DFT results

crystal; space group; case; functional; result
B20 CoSi; P2₁3; hafnium replacing cobalt, x_Hf = 25%; WC; calculated gap between the highest occupied and lowest unoccupied levels 0.000 eV
Cd4Hg2S3Te3; P1; -; BLYP; calculated gap between the highest occupied and lowest unoccupied levels 0.030 eV
monoclinic InVO4; C2/m; Mn substituting for In (site 2 of 2), 1 in 4; hybrid DFT (HSE06); "calculated gap between the highest occupied and lowest unoccupied levels 2.515 eV; total spin moment ms of the cell 4 Bohr magnetons; largest on-site spin moment 3.540 Bohr magnetons"
bixbyite In₂O₃; Ia-3; rhodium replacing indium (site 1 of 2), substitution level 1/16; hybrid DFT (HSE06); calculated gap between the highest occupied and lowest unoccupied levels 1.840 eV